Calculated properties

| compound | space group | system | observed | method | result |
|---|---|---|---|---|---|
| La$_2$Pd$_2$Cu | Immm, no. 71 | - | - | GGA-PBEsol | θ$_D$ from elastic constants 186.7 K |
| PdSe$_2$ | P2$_1$/c, no. 14 | $\mathrm{Te_{Se}}$ defect, x_Te = 3.12% | undoped PdSe2 (distorted pyrite-type orthorhombic, Pbca): band gap 0.4 eV | SCAN+rVV10 | calculated largest E$_g$ near the Fermi energy 0.605 eV; calculated energy separation between the highest filled and lowest empty states 0.605 eV |